| Crystal | Symmetry | Theory | Energy of mixing ΔE_mix (reference states: Ga4PAs3 and Al4PAs3, both in space group Amm2) [meV/atom] |
|---|---|---|---|
| Al2Ga2PAs3 | Amm2 | GFN1-xTB (tight binding) | -34.82 |